{"compound": "acetylacetone (enol) adsorbed on α-cristobalite SiO2(101) with 4.9 Si-CH3 per nm²", "system": "associative (non-dissociative) adsorption at 0.61 nm⁻²", "method": "ωB97M-V//r²SCAN+rVV10", "remark": "not checked against measurements; at best metastable, as a reacted form is lower in r2SCAN+rVV10", "adsorption energy, negative when adsorption is favourable [eV]": -0.47}
{"compound": "SiMeCl3 adsorbed on amorphous Al2O3 with 7.2 OH per nm²", "system": "associative (non-dissociative) adsorption at 0.90 nm⁻²", "method": "r²SCAN+rVV10", "remark": "not checked against measurements; one small patch, and a learned potential made the glass; the surface is metastable, as it has a lower form; at best metastable, as a reacted form is lower in r2SCAN+rVV10; a bond of the surface opens", "adsorption energy, negative when adsorption is favourable [eV]": -0.84}
{"compound": "acetone adsorbed on bare Si(100), with buckled dimers (p(2×2))", "system": "coverage 0.85 per nm², intact", "method": "ωB97M-V//r²SCAN+rVV10", "remark": "the same calculation in r2SCAN+rVV10 missed its lab check", "adsorption energy, negative when adsorption is favourable [eV]": -2.35}
{"compound": "NEt3 adsorbed on hydroxylated monoclinic HfO2(-111), with 2.3 terminal OH and 2.3 bridging OH per nm²", "system": "coverage 0.76 per nm², intact", "method": "RPBE-D3//r²SCAN+rVV10", "remark": "not checked against measurements", "adsorption energy, negative when adsorption is favourable [eV]": -0.99}